First-principles data

CaFeBiHfO6 (R3) was studied in RS-DDH (remark: not the ground state), where its maximum spin magnetic moment on a single atom equals 4.088 μB.